Calculated properties

cubic Laves phase CaPt2 | r2SCAN meta-GGA | imaginary part of the interband dielectric function at 0.5 eV: 61 | imaginary part of the interband dielectric function at 0.75 eV: 31 | imaginary part of the interband dielectric function at 1 eV: 24 | imaginary part of the interband dielectric function at 1.25 eV: 32 | imaginary part of the interband dielectric function at 1.5 eV: 29 | imaginary part of the interband dielectric function at 2 eV: 16
HfZrIrCu (F-43m) | r2SCAN meta-GGA | imaginary part of the interband dielectric function at 0.5 eV: 80 | imaginary part of the interband dielectric function at 0.75 eV: 45 | imaginary part of the interband dielectric function at 1 eV: 37 | imaginary part of the interband dielectric function at 1.25 eV: 26 | imaginary part of the interband dielectric function at 1.5 eV: 22 | imaginary part of the interband dielectric function at 2 eV: 10